1. CdAlSbSe [R3m], (11$\bar{2}$0) surface: band alignment in G0W0 (on r2SCAN's bands) ionisation energy by G0W0 5.93 eV, electron affinity by G0W0 at the most stable face 4.45 eV
2. CdAs2 [I4122], (110) surface: band alignment in G0W0 (on r2SCAN's bands) (remark: about 0.9 eV more on a face of like energy) ionisation energy by G0W0 5.04 eV, electron affinity by G0W0 at the most stable face 4.10 eV
3. Li$_2$Tl$_2$GeTe$_4$ [Ibam], (010) surface: band alignment in G0W0 (on r2SCAN's bands) ionisation energy by G0W0 6.12 eV, electron affinity by G0W0 at the most stable face 4.90 eV
4. WZ GaAs, (10$\bar{1}$0) surface: band alignment in G0W0 (on r2SCAN's bands) ionisation energy by G0W0 5.66 eV, electron affinity by G0W0 at the most stable face 4.11 eV; vs experimental value: GaAs (F-43m): ionisation energy 5.47 eV (vacuum-cleaved surface), electron affinity 4.07 eV (300 K)
5. SnO [Cmce], (001) surface: band alignment in G0W0 (on r2SCAN's bands) ionisation energy by G0W0 5.93 eV, electron affinity by G0W0 at the most stable face 3.59 eV; vs experimental value: SnO (P4/nmm): ionisation energy 4.65 eV (film, p-type, measured in air, photoelectron spectroscopy in air), electron affinity 3.8 eV (printed film about 4 nm thick, UPS)
6. Bi$_2$O$_2$(SO$_4$) [C2/c], (110) surface, atoms: as cut: band alignment in G0W0 (on r2SCAN's bands) ionisation energy by G0W0 6.24 eV, electron affinity by G0W0 1.67 eV
7. cubic BaTiO$_3$, (211) surface: band alignment in G0W0 (on r2SCAN's bands) (remark: the crystal distorts in a learned potential) ionisation energy by G0W0 6.83 eV, electron affinity by G0W0 at the most stable face 3.50 eV; vs experimental value: BaTiO3 (P4mm): electron affinity 3.82 eV
8. ordered Mg$_{0.25}$Zn$_{0.75}$Se [I$\bar{4}$2m], (110) surface: band alignment in G0W0 (on r2SCAN's bands) ionisation energy by G0W0 7.14 eV, electron affinity by G0W0 at the most stable face 3.95 eV
9. AsPO$_4$ [Pnma], (100) surface: band alignment in G0W0 (on r2SCAN's bands) ionisation energy by G0W0 11.34 eV, electron affinity by G0W0 3.48 eV
10. cubic BaZrO$_3$ [Pm$\bar{3}$m], (110) surface: band alignment in G0W0 (on r2SCAN's bands) ionisation energy by G0W0 7.34 eV, electron affinity by G0W0 2.17 eV
11. CdAlSbTe [R3m], (11$\bar{2}$0) surface: band alignment in G0W0 (on r2SCAN's bands) ionisation energy by G0W0 5.90 eV, electron affinity by G0W0 4.03 eV, margin for making hydrogen at pH 7 by G0W0 -0.01 eV, margin for making oxygen at pH 7 by G0W0 0.65 eV, limiting margin for splitting neutral water by G0W0 at the most stable face -0.01 eV
12. NaInO2 [R-3m], (10-14) surface: band alignment in G0W0 (on r2SCAN's bands) ionisation energy by G0W0 6.78 eV, electron affinity by G0W0 at the most stable face 2.48 eV
13. luzonite-type InGa3P4 [P-43m], (110) surface: band alignment in G0W0 (on r2SCAN's bands) ionisation energy by G0W0 6.16 eV, electron affinity by G0W0 3.92 eV, margin for making hydrogen at pH 7 by G0W0 0.11 eV, margin for making oxygen at pH 7 by G0W0 0.90 eV, limiting margin for splitting neutral water by G0W0 at the most stable face 0.11 eV
14. YSc$_3$O$_6$ [Ia$\bar{3}$], (111) surface: G₀W₀@r2SCAN, with the vacuum from r2SCAN ionisation energy by G0W0 7.60 eV, electron affinity by G0W0 1.36 eV
15. Pb$_3$Ti$_2$O$_7$ [I4/mmm], (100) surface, atoms: as cut, against: Si: band alignment in G0W0 (on r2SCAN's bands) ionisation energy by G0W0 5.40 eV, electron affinity by G0W0 2.57 eV, barrier for electrons from silicon by G0W0 2.05 eV, barrier for holes from silicon by G0W0 -0.53 eV, limiting barrier from silicon by G0W0 -0.53 eV
16. CsBiCdTe$_3$ [Cmcm], (010) surface: band alignment in G0W0 (on r2SCAN's bands) ionisation energy by G0W0 3.80 eV, electron affinity by G0W0 at the most stable face 2.28 eV
17. ordered GeTe$_{0.75}$Se$_{0.25}$ [P2/c], (010) surface: band alignment in G0W0 (on r2SCAN's bands) (remark: about 0.4 eV less on a face of like energy; the crystal distorts in a learned potential) ionisation energy by G0W0 4.95 eV, electron affinity by G0W0 4.43 eV, margin for making oxygen at pH 7 by G0W0 -0.30 eV
18. Be2TeSe [I-42d], (110) surface: band alignment in G0W0 (on r2SCAN's bands) ionisation energy by G0W0 6.78 eV, electron affinity by G0W0 at the most stable face 3.19 eV
19. InAsSe$_3$ [Cmc2$_1$], (010) surface: band alignment in G0W0 (on r2SCAN's bands) ionisation energy by G0W0 6.22 eV, electron affinity by G0W0 at the most stable face 5.09 eV
20. CdZn4S5 [R3m], (11-20) surface: band alignment in G0W0 (on r2SCAN's bands) ionisation energy by G0W0 7.03 eV, electron affinity by G0W0 at the most stable face 4.00 eV
21. Ir$_4$Si$_5$ [P$\bar{4}$c2], (112) surface: band alignment in G0W0 (on r2SCAN's bands) (remark: the crystal distorts in a learned potential) ionisation energy by G0W0 4.99 eV, electron affinity by G0W0 4.38 eV
22. orthorhombic CaHfO$_3$, (010) surface: band alignment in G0W0 (on r2SCAN's bands) (remark: from the mean of two faces 1.5 eV apart; about 1.2 eV more on a face of like energy) ionisation energy by G0W0 6.94 eV, electron affinity by G0W0 0.02 eV
23. Ge$_3$TeSe$_2$ [P3m1], (01$\bar{1}$2) surface: band alignment in G0W0 (on r2SCAN's bands) (remark: a learned potential puts a cut that couldn't be used 0.15 J/m² lower) ionisation energy by G0W0 5.19 eV, electron affinity by G0W0 4.43 eV, margin for making hydrogen at pH 7 by G0W0 -0.41 eV, margin for making oxygen at pH 7 by G0W0 -0.06 eV, limiting margin for splitting neutral water by G0W0 at the most stable face -0.41 eV
24. Ca$_3$(PO$_4$)$_2$ [R$\bar{3}$m], (0001) surface, atoms: as cut: G₀W₀@r2SCAN, with the vacuum from r2SCAN ionisation energy by G0W0 5.33 eV, electron affinity by G0W0 -3.58 eV